Computed values

crystal & symmetry & functional & result \\
\hline
HgCd2Mg3Se6 & #156 & DFT-r2SCAN & m_h* (harmonic average over directions) 0.355 mₑ \\
RuAsTe & P21/c & DFT-r2SCAN & atomic volume 19.9 Å3/atom \\